First-principles data

Crystal, System, Method, Remark, q_Bader of the reacting Mo atom at the transition state [e], q_Bader of the reacting N atom at the transition state [e], q_Bader of the reacting Hf atom at the transition state [e], q_Bader of the reacting Cl atom at the transition state [e]
bare Mo(110), "reaction [C6H17N2Si]* + HfCl4 → Cl* + [C6H17N2Si]HfCl3* at a full inhibitor layer of bis(dimethylamino)dimethylsilane (bound by SiMe2(NMe2)2 → SiC6H17N2* + ½ H2; 2.0 per nm²), 1.54 nm² cell", r²SCAN+rVV10, an unconfirmed saddle, 0.12, -1.45, 2.33, -0.74